Calculated properties

DFT (r2SCAN) run on Pd diffusion along the coincidence interface of Ru(0001) with Ti-terminated TiN(111), matched at 16:13 surface cells, rotated by 13.9°, TiN strained by 0.3% and 0.3% (remark: this method missed its lab check; an idealized interface) finished: diffusion activation energy along [21̄1̄0], including any defect formation = 3.94 eV, diffusion activation energy along [011̄0], including any defect formation = 3.94 eV, activation energy difference relative to bulk diffusion, along the easiest direction = -1.03 eV, ΔQ + E_seg for the direction of lowest activation energy, with ΔQ = Qgb − Q_bulk = -1.65 eV
r2SCAN-D4//ωB97X-D3(BJ) run on gas-phase dissociative ionization e⁻ + Nb(iPr)F4 → Nb(iPr)F3 + F⁺ + 2 e⁻ (remark: not checked against measurements) finished: reaction threshold energy from thermochemistry at 0 K = 23.11 eV
DFT (r2SCAN) run on amorphous InGaO_x (In/Ga = 1/2), O atom (bonded to 2 In and 2 Ga; 3.14 Å from the defect) at an O vacancy (charge +2; the missing O was bonded to 2 In and 2 Ga; nearest metals Ga at 2.3 Å, In at 2.4 Å, Ga at 2.4 Å, In at 2.4 Å and Ga at 3.3 Å) (remark: such values missed their lab check; a learned potential made the glass) finished: ¹⁷O quadrupolar coupling constant C_Q = -2.60 MHz, asymmetry ηQ of the quadrupole coupling tensor = 0.48
B3LYP-D4/C-PCM run on aqueous reaction of the HF₂⁻ ion with SnF₃-NHSn(OH)₃ (a model cluster for the oxidised surface of tin nitride) that breaks the Sn–N bond, 3 further explicit waters, etchant at 1 mol/L, a path on which the metal first binds the new group (remark: this method missed its lab check; the metal has fewer neighbors than in many solids, so may react far more easily than its film; the metal may hold too few waters; ωB97M-V's barriers on metals are below measured ones; forms with a further bridge, which can be much lower, were left out) finished: increase in Gibbs energy at 25 °C across the pair of points setting the barrier in ωB97M-V = 115.3 kJ/mol
r2SCAN on r2SCAN+rVV10 geometries run on Al₂O₃(0001) (α phase, clean surface), surface O atom (bonded to 3 Al, and to C of the adsorbate; level with the adsorbate-free surface's top heavy atom) beside intact adsorbed C2H2, coverage 0.73 per nm² finished: O Bader charge (ground state) = -1.44 e, Bader charge of O with the core hole (hole charge included) = -0.85 e
r2SCAN ΔSCF on HSE06 geometries run on Al₂O₃/cation-terminated In₀.₅Ga₀.₅As(001), Al atom (bonded to 4 O at 1.75 to 1.79 Å; 1.9 Å from the defect's centre; 3.3 Å into the amorphous Al2O3 from the interface) at an O vacancy (charge 0; 1.7 Å into the amorphous Al2O3 from the interface) in a stack (remark: atoms' shifts narrowly missed their lab check; one small model of the interface; the alloy is an ordered stand-in; includes a wider rearrangement of the stack; its carriers may lie in a trap of the stack's own; the frozen core made Al's shifts 12% off in test molecules) finished: Al 2p core-level shift (CLS) referenced to the same atom in the defect-free cell = 0.95 eV
r2SCAN molecular dynamics run on (100) face of silicon, 2×1 reconstructed and covered with one hydrogen per dimer atom, after gaining 5.1 HF units per square nanometer, recoil ejection of H from the surface, kick along the outward normal to the H atom, which has 1 H-Si bond to the surface and is outermost, 1.18 nm² cell at 0 K (remark: this method missed its lab check on differences between elements' cohesive energies) finished: recoil energy threshold = 4.23 eV, ratio of threshold recoil energy to frozen-atom removal energy = 1.10
r2SCAN ΔSCF on HSE06 geometries run on amorphous Al₂O₃ capped with amorphous ZrO₂, Al atom (bonded to 5 O at 1.78 to 1.96 Å; 3.5 Å from the defect's centre; 2.3 Å into the amorphous Al2O3 from the interface) at interstitial H (charge +1; 1.8 Å into the amorphous Al2O3 from the interface) in a stack (remark: atoms' shifts narrowly missed their lab check; one small model of the interface; the frozen core made Al's shifts 12% off in test molecules) finished: Al 2p core-level shift (CLS) referenced to the same atom in the defect-free cell = 0.30 eV
DFT (r2SCAN) run on amorphous In-Ga oxide (In:Ga = 1:5), O atom (bonded to 1 In and 2 Ga; 3.58 Å from the defect) at an O vacancy holding two H (charge 0; as two H on metals; the missing O was bonded to 1 In and 2 Ga; nearest metals Ga at 1.6 Å, Ga at 2.1 Å, In at 2.4 Å, Ga at 3.2 Å and Ga at 3.6 Å) (remark: not checked against measurements; a learned potential made the glass; with the core hole its sign may differ) finished: O 1s binding energy shift in the initial-state approximation, relative to the O mean in the pristine film = -0.47 eV, defect-induced initial-state shift in the O 1s binding energy of the same atom = -0.01 eV
DFT (r2SCAN) run on F_O defect in a-In-Zn-O (In/Zn = 1/5), charge +1, as a fluoride ion, with F bonded to Zn at 1.96 Å, Zn at 2.17 Å, Zn at 2.20 Å, Zn at 2.39 Å (remark: a learned potential made the glass) finished: highest defect-mode frequency in the harmonic, fixed-host approximation = 377 cm-1, net atomic charge of that F from Bader analysis = -0.80 e
DD-r2SCAN run on β-Si₃N₄, defect pair of a Hf substitutional on Si and a Mg substitutional on Si, net spin 1 μB at charge -1 and 0 μB at charge -2 finished: charge-state transition level (-1/-2) referenced to the VBM = 2.12 eV, charge-state transition level (-1/-2) under the CBM = 4.83 eV
DFT (r2SCAN) run on Cl-substituted cubic ZnS (F-43m) ([Cl] = 1.6×10²¹ cm⁻³, 6.25% of S sites), periodic array of neutral dopants, at the undoped r2SCAN lattice, no spin-orbit coupling (remark: not checked against measurements) finished: rms electron–impurity matrix element times supercell volume at momentum transfer 1.17 Å⁻¹, 1.21 eV from the band edge = 38 eV Å³
r2SCAN with a full core hole run on amorphous InZnO_x (In/Zn = 5/1), O atom (neighbours Zn at 2.09 Å (which has 4 O), In at 2.11 Å (5 O), Zn at 2.15 Å (5 O), In at 2.17 Å (6 O)), defect-free, quenched sample 3, 1 eV broadening, energy scale calibrated to ZnO's measured peak (remark: such values missed their lab check; a learned potential made the glass) finished: X-ray absorption onset E_onset at the O K edge (0.25 Mb criterion) = 531.51 eV, E_centroid (O K-edge XAS, 528–548 eV) = 538.05 eV, position of the 1st of 2 absorption peaks at the O K edge = 534.0 eV, energy of the 2nd of 2 maxima in the oxygen K-edge X-ray absorption spectrum = 536.5 eV
DFT (r2SCAN) run on wurtzite ZnO:Al with 4.17% cation-site substitution and 2.08% of cation sites vacant for charge compensation, stress-free, one quasi-random Zn45Al2O48 cell, single domain (remark: the same calculation in r2SCAN+rVV10 missed its lab check) finished: piezoelectric strain coefficient d33 = 11.9 pm/V, piezoelectric strain coefficient d31 = -5.7 pm/V, piezoelectric strain coefficient d15 = -12.9 pm/V, effective piezoelectric coefficient d33,f of a clamped film along c = 6.17 pm/V
RPBE//rev-vdW-DF2 run on reaction Al(CH3)* → Al* + CH3* on Al-terminated Al3Ti(110) precovered with 10.7 C per nm², 1.4 nm² cell (remark: this method puts whole depositions too far uphill; the surface itself rearranges; the layer rearranges into a lower form than its reference; the layer has a lower arrangement that the search missed; may include a further rebuilding of the surface) finished: reaction energy with each species adsorbed separately = 0.06 eV
rev-vdW-DF2 run on clean TiN(100) surface, ordered monolayer of the sulfonic acid C18H38O3S (R-SO3H → RSO3* + ½ H2, R = octadecyl), 3.74 molecules per nm², 1 per cell (remark: this kind of calculation missed its lab check) finished: SAM thickness (uncoated surface's top atom to molecules' top atom, H atoms excluded) = 17.1 Å
PBE0-D3(BJ)//ωB97X-D3(BJ) run on the reactant complex of the gas-phase protolysis RuOF4 + CH3CH(CH3)OH → RuO(CH3CH(CH3)O)F3 + HF, singlet (remark: not checked against measurements) finished: H − H(separated reactants) at 298 K = -56.2 kJ/mol
DFT (r2SCAN) run on Ru (P6₃/mmc, hexagonal), ordered alloy with Re substituting for 1 of 16 Ru atoms, neutral Ru15Re cell of symmetry P-6m2, in tension along [0001], other stresses relaxed finished: transverse strain along [21̄1̄0] at 1% tensile strain = -0.2 %, transverse strain along [21̄1̄0] at 2.5% tensile strain = -0.5 %, transverse strain along [21̄1̄0] at 5% tensile strain = -1.0 %, transverse strain along [21̄1̄0] at 7.5% tensile strain = -1.3 %, transverse strain along [21̄1̄0] at 8.8% tensile strain = -1.5 %, transverse strain along [21̄1̄0] at 10% tensile strain = -1.6 %
DFT (r2SCAN) run on A-type La₂O₃, defect pair of an Al substitutional on La and a Ge substitutional on La, charge -3, at a 4-fold site of O, C1 symmetry, atom: the defect's Al, with 4 O as neighbours finished: highest local vibrational mode (LVM) frequency with only this atom allowed to move = 552 cm-1, middle principal Einstein frequency of the atom with the rest of the lattice held fixed = 495 cm-1, Einstein wavenumber along the softest principal axis (all other atoms fixed) = 449 cm-1
PBEsol on HSE06 geometries run on amorphous Al2O3 on amorphous In3GaZn2O8, O vacancy (charge 0; 1.1 Å into the amorphous In3GaZn2O8 from the interface; nearest its centre are Ga at 1.8 Å, In at 1.9 Å and O at 2.7 Å) in a stack (remark: atoms' shifts narrowly missed their lab check; one small model of the interface; includes a wider rearrangement of the stack; atoms move off their sites) finished: initial-state Al 2p BE with the defect minus that without it, for one atom 2.9 Å from the defect center = -0.03 eV, initial-state O 1s BE with the defect minus that without it, for one atom 3.0 Å from the defect center = -0.27 eV, initial-state O 1s BE with the defect minus that without it, for one atom 3.1 Å from the defect center = -0.49 eV, initial-state O 1s BE with the defect minus that without it, for one atom 3.2 Å from the defect center = -0.80 eV, initial-state O 1s BE with the defect minus that without it, for one atom 3.3 Å from the defect center = -0.59 eV, initial-state Al 2p BE with the defect minus that without it, for one atom 3.3 Å from the defect center = -0.28 eV
hybrid DFT (HSE06) run on zinc-blende GaAs (F4̄3m, cubic), Ag substitutional on Ga, net spin 2 μB at charge 0 and 1 μB at charge -1 finished: charge-state transition level (0/-1) referenced to the VBM = 0.31 eV, charge-state transition level (0/-1) under the CBM = 1.04 eV; vs experimental value: GaAs (F-43m): defect level above the valence band = 0.238 eV (single crystal, for Ag, acceptor), defect level above the valence band = 0.239 eV (for Ag, acceptor)
HSE06 on r2SCAN+rVV10 geometries run on single quintuple layer of In₂SSe₂ in the α-In₂Se₃ type with Se-In-S-In-Se atomic sheets from the bottom, uniform polarization reversal at fixed lattice (remark: not checked against measurements; not at this method's own saddle) finished: energy barrier for polarization switching = 119.51 meV per 5-atom cell
ωB97M-V//ωB97X-D3(BJ) run on gas-phase oxidative addition Pt(acac)2 + N2H4 → Pt(acac)2(NH2)2, acac: acetylacetonate (remark: this method missed its lab check on activation energies; spin-contaminated) finished: ΔH‡ (298 K, singlet path, vs. separated reactants) = 240.3 kJ/mol
r2SCAN-D4//ωB97X-D3(BJ) run on the gas-phase dissociative electron attachment e⁻ + TaCl4(hfac) → TaCl4⁻ + hfac, hfac: hexafluoroacetylacetonato (remark: not checked against measurements; a ground state's spin is unsure) finished: reaction threshold energy from thermochemistry at 0 K = 2.61 eV